Calculations on the reaction MoO2Cl2 → MoO2Cl* + Cl* at a full inhibitor layer of trimethoxy(propyl)silane (bound by Si(nPr)(OMe)3 → SiC6H15O3* + ½ H2; 1.9 per nm²), less one molecule per cell, on bare Ru(0001) (1.57 nm² cell) with r2SCAN+rVV10 (remark: not checked against measurements) yield a reaction energy with the products still adsorbed, referenced to the separated reactants of -4.13 eV.